Formula  Space group  System  Theory  Result  experiment
Y6AgS4  C2/m, no. 12  -  r2SCAN  D_calc 4.96 g/cm3; energy above the lowest-energy combination of other phases 82 meV atom⁻¹; cohesive energy 5.24 eV per atom; electronic density of states at the Fermi level N(E_F) 0.58 per eV per atom  -
La6Rh3Pd  P21/m  -  PBEsol  D_calc 7.46 g/cm3; energy above the lowest-energy combination of other phases 48 meV atom⁻¹; electronic density of states at the Fermi level N(E_F) 0.80 per eV per atom  -
Fe2SiO4  Pnma  -  r2SCAN+U  D_calc 4.37 g/cm3; energy above the lowest-energy combination of other phases -21 meV atom⁻¹  density 4.39 g/cm³ (fayalite (olivine))
Ruddlesden-Popper SrNdCoO4  I4mm, no. 107  -  r2SCAN+U  D_calc 6.79 g/cm3; energy above the lowest-energy combination of other phases -17 meV atom⁻¹  -
Ca3Fe2O7  Cmc21, no. 36  -  r2SCAN  D_calc 4.22 g/cm3; energy above the lowest-energy combination of other phases 2 meV atom⁻¹; cohesive energy 5.39 eV per atom; electronic density of states at the Fermi level N(E_F) 0.16 per eV per atom  -
Mg8Al8PO8N7  P1  -  HSE06  D_calc 2.99 g/cm3; energy above the lowest-energy combination of other phases 130 meV atom⁻¹  -
Ag2CdSiTe2S2  C2, no. 5  -  r2SCAN+rVV10  D_calc 5.42 g/cm3; energy above the lowest-energy combination of other phases 93 meV atom⁻¹; cohesive energy 3.31 eV per atom  -
TeBrCl  P21/c  -  r2SCAN+rVV10  D_calc 4.45 g/cm3; energy above the lowest-energy combination of other phases 172 meV atom⁻¹; cohesive energy 2.10 eV per atom  -
MnCuAl2  P4/mmm, no. 123  -  r2SCAN  D_calc 5.37 g/cm3; energy above the lowest-energy combination of other phases -2 meV atom⁻¹; cohesive energy 3.86 eV per atom; electronic density of states at the Fermi level N(E_F) 0.30 per eV per atom  -
Hf3N  Cmmm, no. 65  -  r2SCAN  D_calc 13.18 g/cm3; cohesive energy 6.99 eV per atom; electronic density of states at the Fermi level N(E_F) 0.422 per eV per atom  -
cadmium hexafluorozirconate (CdZrF6)  R-3, no. 148  non-spin-polarized  r2SCAN+rVV10  D_calc 4.40 g/cm3; cohesive energy 5.03 eV per atom  -
Hf8Te7Se33  C2/m  no spin  vdW-DF-cx  D_calc 6.60 g/cm3  -
LiScTe2  P-3m1  -  r2SCAN  D_calc 4.90 g/cm3; energy above the lowest-energy combination of other phases -45 meV atom⁻¹; cohesive energy 3.93 eV per atom  -
Fe5Si2B  I4/mcm  -  r2SCAN  D_calc 6.85 g/cm3; energy above the lowest-energy combination of other phases 45 meV atom⁻¹; cohesive energy 5.08 eV per atom; electronic density of states at the Fermi level N(E_F) 0.71 per eV per atom  -
lithium zinc thiophosphate (LiZnPS4)  I-4, no. 82  -  r2SCAN  D_calc 2.57 g/cm3; energy above the lowest-energy combination of other phases -11 meV atom⁻¹; cohesive energy 3.39 eV per atom  -
L12 Pd3Au  Pm-3m  -  r2SCAN  D_calc 13.76 g/cm3; energy above the lowest-energy combination of other phases 0 meV atom⁻¹; cohesive energy 3.99 eV per atom; electronic density of states at the Fermi level N(E_F) 1.03 per eV per atom  -